Computed values

crystal; symmetry; theory; result
monoclinic TiSbS4; P2/m; r²SCAN+rVV10; "Fermi-level DOS projected onto Ti 3d orbitals (per eV per Ti atom) 0.94; Fermi-level DOS projected onto Sb 5s orbitals (per eV per Sb atom) 0.38; Fermi-level DOS projected onto Sb 5p orbitals (per eV per Sb atom) 0.031; Fermi-level DOS projected onto S 3p orbitals (per eV per S atom) 0.23"
tetragonal SrPdSn3; I4mm; r2SCAN meta-GGA; "Fermi-level DOS projected onto Sr 4d orbitals (per eV per Sr atom) 0.21; Fermi-level DOS projected onto Pd 4d orbitals (per eV per Pd atom) 0.19; Fermi-level DOS projected onto Sn 5s orbitals (per eV per Sn atom) 0.060; Fermi-level DOS projected onto Sn 5p orbitals (per eV per Sn atom) 0.37"
Y7Ru2Se2; Imm2; r2SCAN meta-GGA; "Fermi-level DOS projected onto Y 4d orbitals (per eV per Y atom) 0.58; Fermi-level DOS projected onto Ru 4d orbitals (per eV per Ru atom) 0.33; Fermi-level DOS projected onto Se 4p orbitals (per eV per Se atom) 0.067"
CaRu2C2; I4/mmm; r2SCAN meta-GGA; "Fermi-level DOS projected onto Ca 3d orbitals (per eV per Ca atom) 0.18; Fermi-level DOS projected onto Ru 4d orbitals (per eV per Ru atom) 0.44; Fermi-level DOS projected onto C 2p orbitals (per eV per C atom) 0.25"
cubic La12Ni6In; Im-3; r2SCAN meta-GGA; "Fermi-level DOS projected onto La 5d orbitals (per eV per La atom) 1.03; Fermi-level DOS projected onto La 4f orbitals (per eV per La atom) 0.11; Fermi-level DOS projected onto Ni 3d orbitals (per eV per Ni atom) 0.26; Fermi-level DOS projected onto In 5s orbitals (per eV per In atom) 0.045; Fermi-level DOS projected onto In 5p orbitals (per eV per In atom) 0.36"
tetragonal Ir2CrGe; I4/mmm; r2SCAN meta-GGA; "Fermi-level DOS projected onto Ir 5d orbitals (per eV per Ir atom) 0.27; Fermi-level DOS projected onto Cr 3d orbitals (per eV per Cr atom) 0.45; Fermi-level DOS projected onto Ge 4s orbitals (per eV per Ge atom) 0.006; Fermi-level DOS projected onto Ge 4p orbitals (per eV per Ge atom) 0.082"
trigonal Pd2InGa2; P-3m1; r2SCAN meta-GGA; "Fermi-level DOS projected onto Pd 4d orbitals (per eV per Pd atom) 0.17; Fermi-level DOS projected onto In 5s orbitals (per eV per In atom) 0.076; Fermi-level DOS projected onto In 5p orbitals (per eV per In atom) 0.25; Fermi-level DOS projected onto Ga 4s orbitals (per eV per Ga atom) 0.088; Fermi-level DOS projected onto Ga 4p orbitals (per eV per Ga atom) 0.23"
Y3Pd2Sn3; P-62m; r2SCAN meta-GGA; "Fermi-level DOS projected onto Y 4d orbitals (per eV per Y atom) 0.55; Fermi-level DOS projected onto Pd 4d orbitals (per eV per Pd atom) 0.13; Fermi-level DOS projected onto Sn 5s orbitals (per eV per Sn atom) 0.049; Fermi-level DOS projected onto Sn 5p orbitals (per eV per Sn atom) 0.38"
monoclinic Sr2YPtO6; P2_1/c; r2SCAN meta-GGA; "Fermi-level DOS projected onto Sr 4d orbitals (per eV per Sr atom) 0.072; Fermi-level DOS projected onto Y 4d orbitals (per eV per Y atom) 0.031; Fermi-level DOS projected onto Pt 5d orbitals (per eV per Pt atom) 1.74; Fermi-level DOS projected onto O 2p orbitals (per eV per O atom) 0.43"
Ti3Mo2Pd; P4/mmm; r2SCAN meta-GGA; "Fermi-level DOS projected onto Ti 3d orbitals (per eV per Ti atom) 0.85; Fermi-level DOS projected onto Mo 4d orbitals (per eV per Mo atom) 1.07; Fermi-level DOS projected onto Pd 4d orbitals (per eV per Pd atom) 0.19"
orthorhombic La3Pd2Pt2Ge4; Immm; r2SCAN meta-GGA; "Fermi-level DOS projected onto La 5d orbitals (per eV per La atom) 0.81; Fermi-level DOS projected onto La 4f orbitals (per eV per La atom) 0.091; Fermi-level DOS projected onto Pd 4d orbitals (per eV per Pd atom) 0.21; Fermi-level DOS projected onto Pt 5d orbitals (per eV per Pt atom) 0.46; Fermi-level DOS projected onto Ge 4s orbitals (per eV per Ge atom) 0.025; Fermi-level DOS projected onto Ge 4p orbitals (per eV per Ge atom) 0.50"
rhombohedral Sc4Cu3Ga; R-3m; r2SCAN meta-GGA; "Fermi-level DOS projected onto Sc 3d orbitals (per eV per Sc atom) 0.86; Fermi-level DOS projected onto Cu 3d orbitals (per eV per Cu atom) 0.13; Fermi-level DOS projected onto Ga 4s orbitals (per eV per Ga atom) 0.017; Fermi-level DOS projected onto Ga 4p orbitals (per eV per Ga atom) 0.41"
monoclinic Mg2IrGe2; C2/m; r2SCAN meta-GGA; "Fermi-level DOS projected onto Ir 5d orbitals (per eV per Ir atom) 0.34; Fermi-level DOS projected onto Ge 4s orbitals (per eV per Ge atom) 0.031; Fermi-level DOS projected onto Ge 4p orbitals (per eV per Ge atom) 0.36"
orthorhombic CaCu5In2; Immm; r2SCAN meta-GGA; "Fermi-level DOS projected onto Ca 3d orbitals (per eV per Ca atom) 0.36; Fermi-level DOS projected onto Cu 3d orbitals (per eV per Cu atom) 0.083; Fermi-level DOS projected onto In 5s orbitals (per eV per In atom) 0.084; Fermi-level DOS projected onto In 5p orbitals (per eV per In atom) 0.50"
Sc6Rh5Cu; Immm; r2SCAN meta-GGA; "Fermi-level DOS projected onto Sc 3d orbitals (per eV per Sc atom) 0.42; Fermi-level DOS projected onto Rh 4d orbitals (per eV per Rh atom) 0.31; Fermi-level DOS projected onto Cu 3d orbitals (per eV per Cu atom) 0.17"
tetragonal BaSr2GeO; P4/mmm; r²SCAN+rVV10; "Fermi-level DOS projected onto Ba 5d orbitals (per eV per Ba atom) 0.013; Fermi-level DOS projected onto Sr 4d orbitals (per eV per Sr atom) 0.015; Fermi-level DOS projected onto Ge 4s orbitals (per eV per Ge atom) 0.001; Fermi-level DOS projected onto Ge 4p orbitals (per eV per Ge atom) 0.024; Fermi-level DOS projected onto O 2p orbitals (per eV per O atom) 0.00"
monoclinic KCuSe3; C2/c; r²SCAN+rVV10; "Fermi-level DOS projected onto Cu 3d orbitals (per eV per Cu atom) 0.15; Fermi-level DOS projected onto Se 4p orbitals (per eV per Se atom) 0.26"
CaPt2GaGe; P4/nmm; r2SCAN meta-GGA; "Fermi-level DOS projected onto Ca 3d orbitals (per eV per Ca atom) 0.39; Fermi-level DOS projected onto Pt 5d orbitals (per eV per Pt atom) 0.50; Fermi-level DOS projected onto Ga 4s orbitals (per eV per Ga atom) 0.054; Fermi-level DOS projected onto Ga 4p orbitals (per eV per Ga atom) 0.53; Fermi-level DOS projected onto Ge 4s orbitals (per eV per Ge atom) 0.046; Fermi-level DOS projected onto Ge 4p orbitals (per eV per Ge atom) 0.52"
tetragonal Ti5Al2Sb; I4/mcm; r2SCAN meta-GGA; "Fermi-level DOS projected onto Ti 3d orbitals (per eV per Ti atom) 1.17; Fermi-level DOS projected onto Al 3p orbitals (per eV per Al atom) 0.23; Fermi-level DOS projected onto Sb 5s orbitals (per eV per Sb atom) 0.006; Fermi-level DOS projected onto Sb 5p orbitals (per eV per Sb atom) 0.058"
hexagonal Zr3NiPtAuZn3; P-6; r2SCAN meta-GGA; "Fermi-level DOS projected onto Zr 4d orbitals (per eV per Zr atom) 0.92; Fermi-level DOS projected onto Ni 3d orbitals (per eV per Ni atom) 0.42; Fermi-level DOS projected onto Pt 5d orbitals (per eV per Pt atom) 0.14; Fermi-level DOS projected onto Au 5d orbitals (per eV per Au atom) 0.070; Fermi-level DOS projected onto Zn 3d orbitals (per eV per Zn atom) 0.009"
Sn5BiSb4; I4/mmm; r²SCAN+rVV10; "Fermi-level DOS projected onto Sn 5s orbitals (per eV per Sn atom) 0.098; Fermi-level DOS projected onto Sn 5p orbitals (per eV per Sn atom) 0.24; Fermi-level DOS projected onto Bi 6s orbitals (per eV per Bi atom) 0.025; Fermi-level DOS projected onto Bi 6p orbitals (per eV per Bi atom) 0.37; Fermi-level DOS projected onto Sb 5s orbitals (per eV per Sb atom) 0.030; Fermi-level DOS projected onto Sb 5p orbitals (per eV per Sb atom) 0.38"
cubic SrMg3; Fm-3m; r2SCAN meta-GGA; Fermi-level DOS projected onto Sr 4d orbitals (per eV per Sr atom) 1.23
orthorhombic YScSb2; Pmmn; r²SCAN+rVV10; "Fermi-level DOS projected onto Y 4d orbitals (per eV per Y atom) 0.17; Fermi-level DOS projected onto Sc 3d orbitals (per eV per Sc atom) 0.17; Fermi-level DOS projected onto Sb 5s orbitals (per eV per Sb atom) 0.001; Fermi-level DOS projected onto Sb 5p orbitals (per eV per Sb atom) 0.091"
monoclinic Ca2Pd6BiSb; C2/m; r2SCAN meta-GGA; "Fermi-level DOS projected onto Ca 3d orbitals (per eV per Ca atom) 0.13; Fermi-level DOS projected onto Pd 4d orbitals (per eV per Pd atom) 0.17; Fermi-level DOS projected onto Bi 6s orbitals (per eV per Bi atom) 0.045; Fermi-level DOS projected onto Bi 6p orbitals (per eV per Bi atom) 0.29; Fermi-level DOS projected onto Sb 5s orbitals (per eV per Sb atom) 0.044; Fermi-level DOS projected onto Sb 5p orbitals (per eV per Sb atom) 0.31"
cubic Hf3Co6Ga2; Im-3m; r2SCAN meta-GGA; "Fermi-level DOS projected onto Hf 5d orbitals (per eV per Hf atom) 1.03; Fermi-level DOS projected onto Co 3d orbitals (per eV per Co atom) 1.19; Fermi-level DOS projected onto Ga 4s orbitals (per eV per Ga atom) 0.015; Fermi-level DOS projected onto Ga 4p orbitals (per eV per Ga atom) 0.43"
orthorhombic ZrPtAl2; Pnma; r2SCAN meta-GGA; "Fermi-level DOS projected onto Zr 4d orbitals (per eV per Zr atom) 0.34; Fermi-level DOS projected onto Pt 5d orbitals (per eV per Pt atom) 0.058; Fermi-level DOS projected onto Al 3p orbitals (per eV per Al atom) 0.059"
hexagonal ordered ZrAs0.5P0.5; P6_3/mmc; r2SCAN meta-GGA; "Fermi-level DOS projected onto Zr 4d orbitals (per eV per Zr atom) 0.47; Fermi-level DOS projected onto As 4s orbitals (per eV per As atom) 0.005; Fermi-level DOS projected onto As 4p orbitals (per eV per As atom) 0.044; Fermi-level DOS projected onto P 3p orbitals (per eV per P atom) 0.030"
trigonal Au6In2Sb; P-3m1; r2SCAN meta-GGA; "Fermi-level DOS projected onto Au 5d orbitals (per eV per Au atom) 0.097; Fermi-level DOS projected onto In 5s orbitals (per eV per In atom) 0.16; Fermi-level DOS projected onto In 5p orbitals (per eV per In atom) 0.32; Fermi-level DOS projected onto Sb 5s orbitals (per eV per Sb atom) 0.094; Fermi-level DOS projected onto Sb 5p orbitals (per eV per Sb atom) 0.58"
rhombohedral Sc4PdAg2Al; R-3m; r2SCAN meta-GGA; "Fermi-level DOS projected onto Sc 3d orbitals (per eV per Sc atom) 0.97; Fermi-level DOS projected onto Pd 4d orbitals (per eV per Pd atom) 0.13; Fermi-level DOS projected onto Ag 4d orbitals (per eV per Ag atom) 0.083; Fermi-level DOS projected onto Al 3p orbitals (per eV per Al atom) 0.35"
Mn3Rh4Sb; I4/mmm; r2SCAN meta-GGA; "Fermi-level DOS projected onto Mn 3d orbitals (per eV per Mn atom) 0.12; Fermi-level DOS projected onto Rh 4d orbitals (per eV per Rh atom) 0.19; Fermi-level DOS projected onto Sb 5s orbitals (per eV per Sb atom) 0.016; Fermi-level DOS projected onto Sb 5p orbitals (per eV per Sb atom) 0.16"
orthorhombic ScFeGe2; Pbam; r2SCAN meta-GGA; "Fermi-level DOS projected onto Sc 3d orbitals (per eV per Sc atom) 0.51; Fermi-level DOS projected onto Fe 3d orbitals (per eV per Fe atom) 0.77; Fermi-level DOS projected onto Ge 4s orbitals (per eV per Ge atom) 0.021; Fermi-level DOS projected onto Ge 4p orbitals (per eV per Ge atom) 0.17"
rhombohedral Y2Pt6P; R-3m; r2SCAN meta-GGA; "Fermi-level DOS projected onto Y 4d orbitals (per eV per Y atom) 0.28; Fermi-level DOS projected onto Pt 5d orbitals (per eV per Pt atom) 0.16; Fermi-level DOS projected onto P 3p orbitals (per eV per P atom) 0.20"